DFT results

Br3Cl3Cr2 (space group R3), isolated sheet, layer number N = 1
functional: MS2
remark: doubtful: it includes the strain energy of another functional's geometry
enthalpy of formation: -1.2 eV/atom

C3NTi2Zr2 (space group R3m)
functional: PET-OMat-S (machine-learned potential)
elastic stiffness constant C44: 166.1 GPa
Poisson's ratio from the Hill-averaged bulk and shear moduli: 0.212

NaLiIn2Te4 (space group I422)
functional: DFT-PBE
remark: doubtful: it includes the strain energy of another functional's geometry
enthalpy of formation: -0.5 eV/atom

Al2ILa2 (space group P6_3/mmc), neutral V_La, periodic cell with 30 atoms
functional: DFT-PBE
density of states within about 0.4 eV of the Fermi energy: 0.507 states/eV per atom

(010)-oriented Al2As3Ga4Sb3 surface (space group Cm), film thickness 6.3 Å
functional: DFT-PBE
ionisation energy: 4.7 eV

hafnium titanate (HfTiO4) (space group P2_1), (001) surface, film thickness 15.1 Å
functional: DFT-PBEsol
theoretical band gap: 2.6 eV
measured: HfTiO4 (orthorhombic, Pbcn): optical gap 3.42 eV (film, as deposited, indirect allowed transition, XPS Hf:Ti 0.48:0.52, optical absorption)

AlGaO3 (space group Cm)
functional: DFT-PBEsol
average distance between Al and its 4 nearest neighbours: 1.844 Å

(11-20)-oriented AlAsInSb surface (space group P3m1), film thickness 6.5 Å
functional: HSEsol
electron affinity: 4.3 eV

AsIn2P (space group Pmn2_1), Sb_As, 1 of 8 replaced
functional: DFT (r2SCAN)
a: 4.254 Å
lattice parameter b: 7.377 Å
c lattice constant: 6.989 Å
avg. dopant–NN distance (4 neighbors): 2.774 Å
change in average atomic volume: 1.346 %

cubic CuS4Ti2, Cl_S, 12.5% Cl doping
functional: vdW-DF
remark: doubtful
density of states within about 0.4 eV of the Fermi energy: 0.684 states/eV per atom

(001)-oriented LiNa2Ni3O6 surface (space group P-1), film thickness 6.2 Å
functional: DFT-PBE
electron affinity: 3.1 eV

(001)-oriented Mg2O3Zn surface (space group Immm), film thickness 18.1 Å
functional: DFT-PBE
theoretical band gap: 1.5 eV